Simulation summary

## Zr2NiRuSi2(0 0 1) slab in Pmc2_1, treated as non-magnetic
DFT (r2SCAN) results
surface formation energy: 2.3 J m-2

## CaMgSnS4(1 1 0) slab in P4_122
r²SCAN+rVV10 results
remark: may be polar
surface formation energy: 0.7 J m-2

## Mn4ScN5(0 0 1) slab in I4/m
DFT (r2SCAN) results
surface formation energy: 1.0 J m-2

## NdThNi4 in P6/mmm, (0001) surface, no spin
DFT-PBEsol results
surface formation energy: 1.5 J m-2

## Ni2IrPt(0 0 1) slab in P4/mmm
DFT (r2SCAN) results
surface formation energy: 2.3 J m-2

## TiB in Pnma, (201) surface
DFT (r2SCAN) results
surface formation energy: 3.3 J m-2

## Sc2Hf3Ir3Cu2Sn2Sb3(1 5 2) slab in Imm2
DFT (r2SCAN) results
remark: may be polar
surface formation energy: 1.7 J m-2

## CuGaSi2P4(1 0 2) slab in I-42m
r²SCAN+rVV10 results
surface formation energy: 1.1 J m-2

## Ga7AlAs8 in F-43m, (311) surface
r²SCAN+rVV10 results
surface formation energy: 1.1 J m-2

## KCa2Ta3O10(0 0 1) slab in P2_1/m
DFT (r2SCAN) results
surface formation energy: 0.3 J m-2

## LiBi3SiO7(10-11) slab in P6_3
DFT (r2SCAN) results
surface formation energy: 0.6 J m-2

## Nb12InSnSi4C6 in P-6, (11-21) surface
DFT (r2SCAN) results
surface formation energy: 2.0 J m-2

## 4H-GaSb(10-16) slab
DFT (r2SCAN) results
surface formation energy: 0.6 J m-2

## Ti2GeO6 in P-1, (010) surface
DFT (r2SCAN) results
surface formation energy: 0.8 J m-2

## Y5Ni10Al2 in Cm, (100) surface, no spin
DFT (r2SCAN) results
surface formation energy: 1.6 J m-2

## Er6Cu2Al(1 1 2) slab in Immm
DFT (r2SCAN) results
surface formation energy: 1.3 J m-2

## Zr3Fe2Ge2Si(0 4 1) slab in Cmcm
DFT (r2SCAN) results
remark: perhaps lowered by a distortion
surface formation energy: 1.7 J m-2

## brownmillerite-type Sr2In2O5(2 1 1) slab
DFT (r2SCAN) results
surface formation energy: 1.2 J m-2

## NiCd4 in Im-3m, (211) surface, no spin
DFT (r2SCAN) results
surface formation energy: 1.0 J m-2

## Pd4PtIn2Al(2 0 1) slab in Pbam
r²SCAN+rVV10 results
surface formation energy: 1.5 J m-2

## Cs2ZnSnS4 in Fddd, (011) surface
r²SCAN+rVV10 results
surface formation energy: 0.2 J m-2

## Cu2NiAl(1 1 0) slab in P4mm, treated as non-magnetic
DFT (r2SCAN) results
surface formation energy: 1.7 J m-2

## AgCu2NbTe4 in P-42m, (001) surface
r²SCAN+rVV10 results
remark: may be polar
surface formation energy: 0.6 J m-2

## Fe6CuAlC in F-43m, (110) surface
DFT (r2SCAN) results
surface formation energy: 2.4 J m-2